Computed values

formula, symmetry, theory, density of states within about 0.4 eV of the Fermi energy [states/eV per atom]
Si7C6Ge, Cm, DFT (r2SCAN), 0.065